According to DFT (r2SCAN), migration of the vanadium interstitial in AlAs (q=+2, unpaired electrons: 3) has a 3D migration barrier of 1.80 eV.
According to DFT (r2SCAN), Cl on Se's site next to interstitial H in 2H-WSe2 (P63/mmc) has an Eb (positive if bound) for (Cl(Se)-H(i)) (q = +2) formed from Cl(Se) (q = +1) + H(i) (q = +1) of -0.46 eV and an Eb (positive if bound) for (Cl(Se)-H(i)) (q = +1) formed from Cl(Se) (q = +1) + H(i) (q = 0) of 0.13 eV.
At the hybrid DFT (HSE06) level, the N(O)–Hf(Al) complex in rhombohedral LaAlO3 (remark: Hf_Al–N_O(+4) has rearranged away from the named sites; Hf_Al–N_O(+4) may not be converged) shows an Eb (positive if bound) for (Hf(Al)-N(O)) (q = +4) formed from Hf(Al) (q = +1) + N(O) (q = +3) of -0.63 eV.
At the r2SCAN+U level, the (0001) surface of CaMn(CO3)2 (R-3) (ending in half a plane of Ca over CO3) shows a theoretical surface bandgap Eg of 3.82 eV.